Formula & Symmetry & Case & Functional & Remark & Result \\
\hline
the reaction ZrCpCl3* + Al* → ZrCpCl2* + AlCl* on Al-terminated D023-ZrAl3(110) & - & - & harmonic transition-state theory on optB88-vdW//rev-vdW-DF2 & the same calculation in rev-vdW-DF2 missed its lab check on barriers & log10 of the forward rate constant in site⁻¹ s⁻¹ at 200 °C and unit coverages 6.7; log10 of the forward rate constant in site⁻¹ s⁻¹ at 300 °C and unit coverages 7.7; log10 of the forward rate constant in site⁻¹ s⁻¹ at 400 °C and unit coverages 8.5; log₁₀(k_−1/s⁻¹), reverse step, per site with θ = 1 for each reacting adsorbate, T = 300 °C 5.9 \\
MoCl$_5$(ads) → MoCl$_4$(ads) + Cl(ads) on Mo(321) at a H precoverage of 10.8 nm⁻² & - & A = 1.11 nm² & optB88-vdW//rev-vdW-DF2 & the same calculation in rev-vdW-DF2 missed its lab check on clean surfaces' barriers; the saddle has no imaginary mode on a rigid slab; the layer rearranges into a higher form than its reference, and a lower one may exist; the clean surface was searched harder than the layer; the clean surface's value is doubtful; further bonds break past the saddle & change in apparent activation energy relative to the clean surface, both measured from the gas phase 2.04 eV \\
threefold-coordinated Ga with a dangling bond, bonded to two As and one O, near the interface of Al$_2$O$_3$ on the cation-terminated In$_{0.5}$Ga$_{0.5}$As(001) surface & - & 0.5 Å into the In0.5Ga0.5As from interface 1, the upper cation-terminated (001) face of In0.5Ga0.5As against Al2O3, total charge 0, reaction: among the atoms of Ga• + HCl, a step that breaks As-In, In-O, O-Al and Cl-H and forms In-O, In-Cl, Ga-H and Al-O & r2SCAN + harmonic transition-state theory & one path at one site in one model; a more direct path may be much lower; an end point may not be fully relaxed; the reactants have a lower arrangement; only H's modes are counted; no tunnelling; not checked against measurements & k$_H$/k$_D$ for the forward reaction at 125 °C 2.1; k$_H$/k$_D$ for the forward reaction at 400 °C 1.7 \\
clean hexagonal La$_2$O$_3$(0001) & - & surface O atom (bonded to 3 La, and to Si of the adsorbate; 0.6 Å above the adsorbate-free surface's top heavy atom) beside reacted SiHCl3 (split into Cl2HSi (on La and O) and Cl (on La)), surface coverage 0.83 nm⁻² & r2SCAN+rVV10 & other products may be lower & smallest bond length d(O–La) 2.57 Å; longest O–La bond length 2.70 Å; length of the O-Si bond to the adsorbed species 1.60 Å \\
Ga atom inserted into amorphous TiO$_2$ & - & E$_F$ at midgap & HSE06 on r2SCAN geometries & not checked against measurements; a learned potential made the glass & thermodynamically stable charge state 3 e \\
wurtzite AlN & P63mc & Re on Al's site, net spin 1 μB at charge +3 and 2 μB at charge +2 & r2SCAN & this method missed its lab check & ε(+3/+2) − E$_v$ 0.15 eV; E$_c$ − ε(+3/+2) 4.75 eV \\
surface step Rh(acac)3* → Rh(CH$_3$C(O)CHC(CH$_2$)O)(acac)2* + H* on a slab of Rh(211) carrying 11.2 preadsorbed B atoms per nm² & - & 1.78 nm² cell, acac: acetylacetonate & optB88-vdW//rev-vdW-DF2 & the same calculation in rev-vdW-DF2 missed its lab check on clean surfaces' barriers & transition-state level on the energy profile, with the gas-phase reactant as zero -1.89 eV; change in apparent activation energy relative to the clean surface, both measured from the gas phase 0.47 eV \\
diamond-cubic Ge & Fd-3m & interstitial Ti, at the measured lattice, charge +2, spin 1, about C3v symmetry, nucleus: Ti with 10 Ge at 2.57 to 2.93 Å, part of the defect and with the most spin & DD-PBE0 on HSE06 geometries & transition-metal guests' couplings missed their lab check; much of the isotropic part may be the PAW potential's error; the orbital term is left out, and may be large & A$_{iso}$(⁴⁷Ti) 15.9 MHz \\
the aqueous cleavage of the Si-O bond of Si(OSiH3)2(OH)-OH (a cluster model of SiO2) by HO2⁻ (keeping its O-O bond) & - & 3 further explicit waters, etchant at 1 mol/L, an alternative to the lowest path found, associative path & ωB97M-V/C-PCM//B3LYP-D4 & this method missed its lab check & maximum Gibbs energy rise from the reactants or any minimum to a later transition state at 25 °C 70.9 kJ/mol \\
OH-terminated α-cristobalite SiO$_2$(101) bearing 4.9 single Si–OH groups per square nanometer & - & C atom (in C6H18BiClSbSi2; bonded to 3 H and Si; one of 6 alike) of the adsorbed product of the step O-BiCl2* + Sb(SiMe3)3 → O-BiCl(Sb(SiMe3)2)* + SiMe3Cl (earlier: BiCl3 binds at O-H and loses Cl as HCl), surface coverage 0.61 nm⁻² & r2SCAN on r2SCAN+rVV10 geometries & the product may have lower forms; less sure, as electrons probably drifted into a level that the hole pulls down & q$_{Bader}$(C) with the core hole (hole charge included) -1.38 e; increase in the adsorbate's Bader electron population with the core hole (an overestimate of the charge transfer) 0.08 \\
zinc-blende GaAs & F-43m & S on As's site, in its lowest form at each charge & r2SCAN & - & charge-state +1 relaxation volume, Fermi level pinned to the valence band edge -1.7 Å^3; defect relaxation volume in charge state +1 at E$_F$ = E$_{CBM}$ 16.1 Å^3; dΔE_f/dε for (001) in-plane biaxial strain (positive in tension), q = +1, ε$_F$ = 0 at the VBM 9 meV/%; dE_f/dε (uniaxial stress ∥ [110], tensile ε > 0, q = +1, E$_F$ = E$_{VBM}$) 4 meV/% \\
the gas-phase ligand exchange Ti(N(CH3)2)2Cl2 + SiH3N(CH3)2 → Ti(N(CH3)2)3Cl + SiH3Cl & - & - & transition-state theory with Eckart tunneling on ωB97M-V//ωB97X-D3(BJ) & not checked against measurements & log10 of the fraction of collisions leading to reaction at 100 °C (high-pressure limit) -15.9; log10 of the fraction of collisions leading to reaction at 200 °C (high-pressure limit) -14.2; log10 of the fraction of collisions leading to reaction at 300 °C (high-pressure limit) -13.1; log10 of the fraction of collisions leading to reaction at 400 °C (high-pressure limit) -12.3 \\
amorphous In-Zn-O with In:Zn = 1:3 & - & Zn atom (neighbours O at 1.87, 1.92, 2.03 and 2.48 Å; nearest metal In at 2.77 Å; 2.54 Å from the defect) at an O vacancy (charge +2; the missing O was bonded to 4 Zn; nearest metals Zn at 2.2 Å, Zn at 2.4 Å, Zn at 2.5 Å, Zn at 2.8 Å and Zn at 3.5 Å) & HSE06 ΔSCF on r2SCAN geometries & not checked against measurements; a learned potential made the glass; without the cell's charged background, about 0.2 eV higher per unit of positive charge & zinc 2p core-level binding energy minus its mean value in the film without defects 0.87 eV \\
protonolysis reaction SiH(CH$_3$)(NH$_2$)$_2$(g) + NH$_3$(g) → SiH(NH$_2$)$_3$(g) + CH$_4$(g) & - & - & transition-state theory with Eckart tunneling on ωB97M-V//ωB97X-D3(BJ) & this method missed its lab check on rates & log10 of the fraction of collisions leading to reaction at 100 °C (high-pressure limit) -28.4; log10 of the fraction of collisions leading to reaction at 200 °C (high-pressure limit) -23.7; log10 of the fraction of collisions leading to reaction at 300 °C (high-pressure limit) -20.6; log10 of the fraction of collisions leading to reaction at 400 °C (high-pressure limit) -18.3 \\
cyclo[CH(CH$_2$CH$_3$)CH$_2$CH$_2$CH$_2$CH$_2$]* → cyclo[C(CH$_2$CH$_3$)CH$_2$CH$_2$CH$_2$CH$_2$]* + H* on Al/Ru-terminated RuAl(110) & - & - & RPBE//rev-vdW-DF2 & not checked against measurements & energy of reaction with all species adsorbed separately 0.48 eV \\
surface reaction HCOOH_ads → HCO_ads + OH_ads on Ru(0001) with a Cl precoverage of 5.9 × 10¹⁴ atoms/cm² & - & A = 1.02 nm² & harmonic transition-state theory on optB88-vdW//rev-vdW-DF2 & the same calculation in rev-vdW-DF2 missed its lab check on clean surfaces' barriers; the barrier may be too high, as the path starts above the reactants' lowest state; any barrier to entering the layer is left out & log10 of the reactive sticking probability at 300 °C, assuming no blocking by the layer -4.3 \\
antiparallel-stacked CdBr$_2$ bilayer (interlayer sliding, AbC AcB → AbC BaC) & - & registry given bottom first, anions in caps & r2SCAN+rVV10 & this method missed its lab check & shear domain wall thickness in the FK model 2.95 nm \\
H at an O vacancy site in amorphous In Hf oxide with In and Hf in the atomic ratio 5:1 & - & mean of the values at the individual sites & DD-PBE0 + transition-state theory with r2SCAN prefactors & a learned potential made the glass; not checked against measurements; in r2SCAN it would probably ionise first at some sites & log10 hopping rate [s⁻¹], metal-bound H to OH, lowest-E$_a$ hop, charge state +1, 100 °C -2.6; log10 hopping rate [s⁻¹], metal-bound H to OH, lowest-E$_a$ hop, charge state +1, 250 °C 1.8; log10 hopping rate [s⁻¹], metal-bound H to OH, lowest-E$_a$ hop, charge state +1, 400 °C 4.3 \\
pristine nickel (111) substrate & - & Mo atom (in ClMoO2; bonded to 2 O and Cl, and to Ni of the surface) of the adsorbed product of the step MoO2Cl2 → MoO2Cl* + Cl*, surface coverage 1.20 nm⁻² & RPBE ΔSCF on r2SCAN+rVV10 geometries & its lab check passed, but had no case like this; its calibration, in a metal, may not carry over; the product may have lower forms; less sure for a transition metal in a compound & BE(Mo 3d5/2) relative to the Fermi edge with single-line experimental calibration 229.36 eV \\
amorphous In-Ga-O with In:Ga = 1:1 & - & O atom (bonded to 2 In and 1 Ga at 1.86 to 2.18 Å), no defects, quench #7 & r2SCAN & such values missed their lab check; a learned potential made the glass & electric quadrupole coupling constant C_Q of the O-17 nucleus 5.03 MHz; η$_Q$ 0.48 \\
amorphous In-Zn-O with In:Zn = 2:1 & - & O atom (neighbours Zn at 2.02 Å (which has 4 O), In at 2.15 Å (6 O), Zn at 2.16 Å (4 O), In at 2.26 Å (6 O); 3.03 Å from the defect) at interstitial H (charge -1; as H on metal; nearest metals Zn at 1.6 Å, Zn at 2.2 Å, Zn at 2.7 Å, In at 2.8 Å and Zn at 3.0 Å) & r2SCAN & such values missed their lab check; a learned potential made the glass; usually not the lowest form at this charge; includes a lasting rearrangement of the glass & electric quadrupole coupling constant C_Q of the O-17 nucleus 3.64 MHz; η$_Q$ 0.44 \\
amorphous Ga-Zn-O with Ga:Zn = 1:5 & - & Zn atom (bonded to 4 O; 3.60 Å from the defect) at interstitial H (charge +1; as a hydroxyl; nearest metals Zn at 2.4 Å, Zn at 2.6 Å, Zn at 3.1 Å, Ga at 3.1 Å and Zn at 3.1 Å) & HSE06 on r2SCAN geometries & such values missed their lab check; a learned potential made the glass & ⁶⁷Zn quadrupole coupling constant (C_Q) 16.0 MHz \\
silicon on the aluminum site near the interface of a-Al$_2$O$_3$ on a-InGa$_3$Zn$_2$O$_8$ & - & 0.3 Å into the amorphous Al2O3 from interface 2, at a site bonded to 4 O, Fermi level at the VBM of amorphous InGa3Zn2O8, against Si and fcc Al & HISS & one site in one model; a hybrid's energy for a metal is a doubtful reference; not checked against measurements & formation energy, charge state +1 -3.04 eV \\
aluminum antimonide AlSb & - & interstitial H (H$_{i}$), +1 charge state, excluding phonon scattering by free carriers & PBEsol (partly with r2SCAN force constants) + T-matrix and Boltzmann transport & the same calculation in r2SCAN missed its lab check on dopants that give free carriers; the defect's scattering is probably a little low; rough, as an atom is too loosely held to be harmonic & concentration of defects at which the phonon thermal conductivity at 300 K falls by 10% 9.4e+18 cm⁻³; concentration of defects at which the phonon thermal conductivity at 300 K falls by 50% 1.7e+20 cm⁻³ \\